Computed values

monoclinic BiVSbO₆(110) slab (space group C2/c), VSb termination above 4 O, from the bulk band edges
functional: HSE06 hybrid DFT
electron affinity χ: 4.03 eV

cubic Ni₃Sb₄O₆F₆(110) slab (space group I4̄3m), half a layer of Ni₂F₂ termination above Sb, from the bulk band edges
functional: HSE06 hybrid DFT
electron affinity χ: 2.47 eV

tetragonal SrCrF₄(101) slab (space group I4/mcm), F termination above Cr, from the bulk band edges
functional: r2SCAN+U
electron affinity χ: 2.08 eV

cubic Cs₂PtH₆(331) slab (space group Fm3̄m), 2 H termination above Cs, from the bulk band edges
functional: HSE06 hybrid DFT
electron affinity χ: 1.08 eV

orthorhombic Ba₂CrO₄(100) slab (space group Pnma), Ba termination above 3 O, Cr and BaO, from the bulk band edges
functional: r2SCAN+U
electron affinity χ: 1.44 eV

schafarzikite-type MnSb₂O₄(100) slab, SbO₂ termination above Sb, from the bulk band edges
functional: HSE06 hybrid DFT
electron affinity χ: 3.73 eV

K2S3 (space group Cmc21), (010) surface, ending in S over 2 S, from the bulk band edges
functional: HSE06 hybrid DFT
electron affinity χ: 2.94 eV

SrCuSeF (space group P4/nmm), (100) surface, ending in SrCuSeF over SrCuSeF, from the bulk band edges
functional: r2SCAN meta-GGA
electron affinity χ: 1.79 eV

orthorhombic Rb₂ZnH₄(001) slab (space group Pnma), Rb termination above 2 H, from the bulk band edges
functional: r2SCAN meta-GGA
electron affinity χ: -0.24 eV

rhombohedral Co₂GeO₄(011̄2) slab (space group R3̄m), Ge termination above Co₂O₄, from the bulk band edges
functional: r2SCAN+U
electron affinity χ: 3.00 eV

monoclinic LuYO₃(111̄) slab (space group C2), Lu₂YO₃ termination above LuO₃, from the bulk band edges
functional: r2SCAN meta-GGA
electron affinity χ: 0.71 eV

cubic Mg₃CdS₄(110) slab (space group P4̄3m), MgCdS₂ termination above Mg₂S₂, from the bulk band edges
functional: r2SCAN meta-GGA
electron affinity χ: 3.52 eV

orthorhombic CdZn₄Te₄Se(010) slab (space group Imm2), Te termination above Zn and Zn, from the bulk band edges
functional: r2SCAN+rVV10
electron affinity χ: 3.89 eV

triclinic WSb₂O₆(001) slab (space group P1̄), 4 O termination above 4 Sb, from the bulk band edges
functional: HSE06 hybrid DFT
electron affinity χ: 5.23 eV

monoclinic Sr₂AgAuO₄(010) slab (space group C2/m), O termination above 2 Sr, from the bulk band edges
functional: HSE06 hybrid DFT
electron affinity χ: 1.59 eV

LaNiSb (space group F-43m), (100) surface, ending in Ni over LaSb, from the bulk band edges
functional: HSE06 hybrid DFT
electron affinity χ: 3.27 eV

orthorhombic ZnMoTeO₆(001) slab (space group P2₁2₁2), 2 O termination above Mo, from the bulk band edges
functional: HSE06 hybrid DFT
electron affinity χ: 4.60 eV

orthorhombic GaAl₃N₄(100) slab (space group Pmn2₁), GaAlN₂ termination above Al₂N₂, from the bulk band edges
functional: HSE06 hybrid DFT
electron affinity χ: 1.78 eV

eulytite-type Bi₄Ge₃O₁₂(100) slab, half a layer of Bi termination above O (out of GeO₄), half a layer of O, half a layer of Ge, 2 O, half a layer of O, 2 Bi, GeO₃ (out of GeO₄), half a layer of Bi and 2 O, from the bulk band edges
functional: HSE06 hybrid DFT
electron affinity χ: 1.43 eV

monoclinic SrSi(AsO₄)₂(001) slab (space group C2/m), half a layer of Sr termination above O, from the bulk band edges
functional: HSE06 hybrid DFT
electron affinity χ: 0.15 eV

Cs3SbO3 (space group P213), (110) surface, ending in O over CsO2, from the bulk band edges
functional: r2SCAN+rVV10
electron affinity χ: 0.51 eV

titanite-type CaAlTaO₅(110) slab, O termination above Ca, from the bulk band edges
functional: r2SCAN meta-GGA
electron affinity χ: 2.44 eV

Cs3Cr2Cl9 (space group P63/mmc), (10-11) surface, ending in Cl over Cs, from the bulk band edges
functional: r2SCAN+U+rVV10
electron affinity χ: 3.71 eV

rhombohedral Cd₅SeS₄(112̄0) slab (space group R3m), Cd₅SeS₄ termination above Cd₅SeS₄, from the bulk band edges
functional: HSE06 hybrid DFT
electron affinity χ: 4.60 eV